First-principles data

We ran DFT (PBE) on Pb2BiNbO6 (space group Amm2) (-1% uniaxial strain along [001]) and found that its lattice constant a is 8.077 Å, its lattice constant b is 6.408 Å, its lattice constant c is 6.951 Å, its density is 7.497 g/cm³, its mean distance to the nearest neighbour is 2.072 Å and its shortest distance from Nb to its first shell of neighbours is 1.828 Å.

When Al6As3PSb2 (space group No. 156) is calculated with DFT (r2SCAN), the calculated band gap is 0.79 eV.

We ran r²SCAN+rVV10 on NbSTaTe3 (space group No. 156) and found that its volume is 25.5 Å³/atom.

When O6RuSnSr2 (space group No. 123) is calculated with DFT (PBE), the density of states within about 0.2 eV of the Fermi level is 0.298 states/eV per atom, the spin polarisation near the Fermi level is -29.59 % and the largest spin moment on one atom is 1.032 μB.